With r²SCAN, we obtain for I replacing Te (I_Te) (5-fold site) in La₄Te₇ (space group Cmm2, no. 35) (1 of 21 replaced) (remark: doubtful) a substitution energy of 0.1 eV.

Calculations on Ni replacing Si (Ni_Si) in BaCo₂Si₂ (space group I4/mmm, no. 139) (1 of 10 replaced) with HSE06 (remark: doubtful: this method may have relaxed the cell to another structure than the given one) yield a substitution energy of 3.4 eV.

Calculations on a neutral In vacancy defect (v_In) in BaYIn₂ (space group P4/mmm, no. 123) (32-atom cell, μi = μi(pure element)) with PET-MAD-S 1.6 (machine-learned potential) yield a defect formation energy of 1.5 eV.

With r²SCAN, we obtain for a neutral Ge vacancy (next to 3 Ge and 1 Si) in Ge2Si (space group P-3m1) (24-atom cell) a mean outward shift of the defect site's first shell of neighbours of -0.165 Å and a largest shift of a host atom of 0.170 Å.